Calculated properties

1. NbSnSb (Fmmm): r2SCAN reflectance (450 nm) 53 %, reflectance (550 nm) 51 %, reflectance (633 nm) 50 %, reflectance (650 nm) 50 %
2. Nb2Cr3Mn (R-3m, rhombohedral): r2SCAN reflectance (450 nm) 61 %, reflectance (550 nm) 60 %, reflectance (633 nm) 61 %, reflectance (650 nm) 62 %
3. La5PtIn2 (Pbam, orthorhombic): r2SCAN reflectance (450 nm) 52 %, reflectance (550 nm) 57 %, reflectance (633 nm) 57 %, reflectance (650 nm) 57 %
4. Pd2AgBi (P4/mmm, tetragonal): r2SCAN reflectance (450 nm) 59 %, reflectance (550 nm) 61 %, reflectance (633 nm) 59 %, reflectance (650 nm) 58 %
5. Ba5SrIn3 (P6_3/mcm, hexagonal): r2SCAN reflectance (450 nm) 42 %, reflectance (550 nm) 45 %, reflectance (633 nm) 52 %, reflectance (650 nm) 52 %
6. Ag5AuIn2 (Pbam, orthorhombic): r2SCAN reflectance (450 nm) 73 %, reflectance (550 nm) 80 %, reflectance (633 nm) 84 %, reflectance (650 nm) 85 %
7. Mg4Ir7P6 (Im-3m, cubic): r2SCAN reflectance (450 nm) 48 %, reflectance (550 nm) 50 %, reflectance (633 nm) 48 %, reflectance (650 nm) 47 %
8. YbHgF4 (P4/mmm, tetragonal): r2SCAN reflectance (450 nm) 4 %, reflectance (550 nm) 3 %, reflectance (633 nm) 4 %, reflectance (650 nm) 4 %
9. La6Mg5Sn (Cmmm, orthorhombic): r2SCAN reflectance (450 nm) 54 %, reflectance (550 nm) 58 %, reflectance (633 nm) 60 %, reflectance (650 nm) 60 %
10. ScCo2B2 (I4/mmm): r2SCAN reflectance (450 nm) 52 %, reflectance (550 nm) 51 %, reflectance (633 nm) 54 %, reflectance (650 nm) 54 %
11. Pt2Zn3Ge2 (P6_3/mmc, hexagonal): r2SCAN reflectance (450 nm) 62 %, reflectance (550 nm) 59 %, reflectance (633 nm) 60 %, reflectance (650 nm) 60 %
12. ScAu2Sn (Fm-3m, cubic): r2SCAN reflectance (450 nm) 52 %, reflectance (550 nm) 63 %, reflectance (633 nm) 66 %, reflectance (650 nm) 66 %